First-principles data

With r2SCAN, we obtain for cubic ordered Cr₃Ga₀.₅Al₀.₅ in Pm-3, No. 200 (in the Mo₆GaAl lattice) (remark: doubtful) a calculated bandgap of 0.00 eV.
With GW (G0W0 from LDA), we obtain for CdTe a calculated minimum direct band gap of 1.179 eV. In experiments on CdTe (F-43m), the band gap is 1.5 eV (zinc blende).